DFT results

Task: estimate the HISS result for Cl on O's site in amorphous InGaZnO4 (at an O site originally bonded to Ga at 1.83 Å, Zn at 1.93 Å, Zn at 1.96 Å) (remark: a learned potential made the glass; not checked against measurements; one site in one model; includes a lasting rearrangement of the glass).
Answer: (1+/1-) charge transition level below the CBM -0.90 eV